Calculated properties

crystal, case, functional, remark, result
"methyl-terminated amorphous SiO2 with residual OH (2.8 Si-CH3 and 1.4 OH per nm²), a model of SiOCH", "reaction O-H* + Ge2H6 → O-GeH2(GeH3)* + H2, lateral cell area: 1.45 nm²", r2SCAN+rVV10, one patch of a glass that a learned potential made; the slab may have a lower form, "qB(reacting O, TS) from Bader charge analysis -1.47 e; qB(reacting Ge, TS) from Bader charge analysis 1.19 e"
isolated slab with 4 metal-atom layers built from bulk non-polar Pbcn Hf0.5Zr0.5O2 in the (001) orientation, "bare slab with cations ordered in alternating Hf and Zr planes, Miller indices for a 5.0 × 5.7 × 5.2 Å cell", LDA on r2SCAN+rVV10 geometries, not checked against measurements, surface energy (mean of both faces) 1.79 J/m²; total energy relative to the bulk m-phase (P21/c) 981.0 meV per cation; energy of the parent bulk crystal relative to the bulk monoclinic (P21/c) phase 194.3 meV per cation; unsigned vacuum potential jump ΔV_vac between opposite faces 0.00 eV